According to r2SCAN with HSE06's shift, melt-quenched amorphous (ZnO)0.787(SiO2)0.149(In2O3)0.064 (remark: a learned potential made the glass) has an optical constant n at 633 nm of 1.948.